(101) surface of α-cristobalite SiO₂ at a coverage of 4.9 NH₂ nm⁻², reaction BuSH → SBu* + H* (by S-H scission, opening one of the surface's Si-O bonds; BuSH = butanethiol), in-plane cell area 1.63 nm² by r2SCAN+rVV10 (remark: this method missed its lab check on barriers; the slab has a lower form; the surface is metastable, as it has a lower form) → barrier height measured from the adsorbed state 1.93 eV, TS energy relative to separated reactants 1.27 eV
H-covered Si(001)-2×1, calculated in a cell of four dimers, reaction H* + H* → H2(g) (recombinative desorption) at neighbouring atoms of two dimers in one row (Si-H and Si-H), in-plane supercell area 1.18 nm² by r2SCAN+rVV10 (remark: this method missed its lab check on barriers) → activation energy barrier (Ea) 2.34 eV, barrier for the back reaction of the adsorbed products 0.07 eV, overall energy barrier including desorption (largest rise from any state to a later one) 2.34 eV